Simulation summary

- SiTiN2 (space group R-3m): SevenNet-l3i5 (machine-learned potential) mean atomic volume 8.2 Å^3/atom
- PtSe (space group P4_2/m): PET-OMat-S (machine-learned potential) mean atomic volume 20.3 Å^3/atom
- AuCuSnBi (space group P3m1): PET-OMat-S (machine-learned potential) mean atomic volume 22.9 Å^3/atom
- Mg3F2Br4 (space group I4/mmm): PBEsol mean atomic volume 25.1 Å^3/atom
- Ni2AsI (space group P-6m2): LDA mean atomic volume 16.6 Å^3/atom
- ordered NiSi0.5Ge0.5 (space group Pmc2_1): PBE mean atomic volume 13.0 Å^3/atom
- TiGeSi (space group F222): r2SCAN mean atomic volume 14.9 Å^3/atom
- Ba2IrO4 (space group I4/mmm): SevenNet-l3i5 (machine-learned potential) mean atomic volume 16.0 Å^3/atom
- Ta2NbMoC3 (space group Pm): PBEsol mean atomic volume 11.9 Å^3/atom
- GaSn (space group P6_3/mmc): PET-OMat-S (machine-learned potential) mean atomic volume 25.0 Å^3/atom
- ordered CaSnSi0.5Ge0.5O5 (space group C2): rigid-ion Morse (force field) mean atomic volume 12.9 Å^3/atom
- Sn2Ge2Hf3SiO16 (space group Pmm2): r2SCAN mean atomic volume 11.1 Å^3/atom
- Al4AsN3 (space group Pm-3m): r2SCAN mean atomic volume 10.9 Å^3/atom
- GaAl2P3 (space group P3m1): PBEsol mean atomic volume 20.3 Å^3/atom
- monoclinic Cr3Se4 (space group C2/m): PBE mean atomic volume 20.0 Å^3/atom
- ordered Al0.75In0.25P0.5As0.25Sb0.25 (space group Pmm2): PBEsol mean atomic volume 24.2 Å^3/atom